DFT results

Compound, Case, Method, Remark, "IR band strength gained per cell, quoted for a single line with the same peak height [km/mol]"
"clean, 2×1-reconstructed (001) face of silicon", "gain peak (mostly the Ge-H stretch of GeH bonded to three Si) in the infrared difference spectrum (after less before, reacting groups only, field normal to the surface, 20 cm-1 line width) of the step NH3(g) → NH2* + H* (at neighbouring atoms of two dimers in one row (bare Ge and bare Ge)), simulation cell of 2.4 nm²", r²SCAN+rVV10, not checked against measurements; the product may have lower forms, 15